- F on O's site in amorphous InGaZnO4 of low density (5.53 g/cm³), mean over sites: HSE06 (relaxed in HSE06) (remark: a learned potential made the glass; not checked against measurements; some of the neutral vacancies are shallow in r2SCAN, and may ionise in a larger cell) Fermi level, counted upwards from the conduction band minimum, at which the ion takes two electrons and parts into a neutral O vacancy and a distant ion (charge +1) 0.34 eV